DFT results

[DFT (r2SCAN)] Li₅Ta₆Se₁₂ (P31m, #157): weighted surface energy γ̄ (Wulff shape) = 0.59 J/m^2, fraction of the Wulff shape covered by the predominant {hkl} family = 51 %, particle flatness (Wulff model) = 2.27, degree of elongation of the equilibrium particle shape = 1, Wulff shape sphericity Ψ = 0.80, 5 nm particle formation energy = -1.021 eV atom⁻¹
[DFT (r2SCAN)] ZnAl₆SiP₈ (P3m1, #156): bulk elastic modulus = 89 GPa
[r²SCAN+rVV10] TlSmS2 (R-3m): shear modulus μ = 28 GPa, Young's modulus = 72 GPa
[DFT (r2SCAN)] PtTi₁₅O₃₂ (P1, #1): volume = 10.8 Å3/atom